Simulation summary

HSE predicts that interstitial P in ZB InP (in its lowest form at each charge) (remark: a charge isn't stable at this strain) has an ε(0/-1) − E_VBM at ΔV/V = +1.5% (hydrostatic) of 1.281 eV and a charge transition level ε(0/-1) relative to the VBM at -2% biaxial strain in the (001) plane, most favorable defect orientation of 1.088 eV.